Calculated properties

According to r2SCAN on HSE06 geometries, the B_{C}-Cl_{C} associate in 4H-carborundum (4H polytype, charge -1, spin 1/2, on the hexagonal site of C and the quasi-cubic site of C, about C1 symmetry, nucleus: Cl with 3 Si at 2.20 to 2.45 Å, part of the defect, 2.45 Å from the atom with the most spin) has a quadrupole coupling eQVzz/h of ³⁵Cl of 16.8 MHz and a net spin on the atom (in its Voronoi cell) of 0.017 electrons.

According to HSE06, Cl on O's site next to F on O's site in monoclinic ZrO2 (space group P21/c) (charge +1, spin 1/2, on the O site with 3 Zr at a mean 2.09 Å and the O site with 3 Zr at a mean 2.09 Å, about C1 symmetry, nucleus: Cl with 3 Zr at 2.45 to 2.64 Å, 1 F at 2.61 Å and 3 O at 2.69 to 2.79 Å, part of the defect, 2.45 Å from the atom with the most spin) has a quadrupole coupling eQVzz/h of ³⁵Cl of 10.3 MHz, a field-gradient asymmetry η of 0.67, a net spin on the atom (in its Voronoi cell) of 0.022 electrons, a net p spin on the atom (in its PAW sphere) of -0.002 electrons and a net d spin on the atom (in its PAW sphere) of 0.006 electrons.